Calculated properties

m-HfO2, In–Li complex (In_Hf–Li_i) / HSE (remark: some electrons of In_Hf–Li_i(-2) may be the host's own) / total magnetisation (charge state -2): 0 μB
Sr2P6O17 (P2_1, No. 4), F substitutional on O, site 2a at 0.23 0.98 0.04, in the growth that favours it most / r²SCAN with HSE06 band edges / formation energy with the Fermi level at midgap: 1.01 eV
La2O3, C interstitial migration, hexagonal, 2- charge state / RPA+ on r²SCAN's orbitals (remark: this method missed its lab check) / diffusion barrier in the (0 0 1) plane: 1.61 eV
zinc-blende CdSe (F-43m), O on Se's site, in the growth that favours it most / r²SCAN+rVV10 with HSE06 band edges / formation energy with the Fermi level at midgap: 0.84 eV
GeO2, neutral O vacancy, α-quartz, charge 0 / HSE (remark: this method missed its lab check) / E_f (μ = 1/2 E(O2), free molecule): 3.20 eV
SrIn2S4 (Fddd), interstitial H / r²SCAN+rVV10 with HSE06 band edges / (+/-) charge transition level above the VBM: 2.20 eV / (+/-) charge transition level below the CBM: 1.02 eV
CaCu5-type LaCo5 (P6/mmm), (10-11) surface, ending in half a plane of Co over Co and LaCo2 / r²SCAN / isotropic surface stress f (tensile positive): 1.6 N/m
(001) PdAg2F6 surface (P4_2/mnm, No. 136), terminated by Ag over 2 F, from the bulk band edges / r²SCAN / EA: 5.2 eV